First-principles data

Q: What does PBEsol give for AlB2-type TiB2 (under 16 GPa pressure)?
A: The change in volume is -5.325 %.